Calculated properties

crystal & system & functional & remark & harmonic wavenumber [cm-1] \\
\hline
low quartz (silica) & Si-site Sn adjacent to Si-site Al, charge 0, C1 symmetry, local vibrational mode: the only one, mostly of atoms other than the defect's Al, in a phonon gap & PBEsol at r²SCAN's lattice & its lab check passed, but had no case like this & 996 \\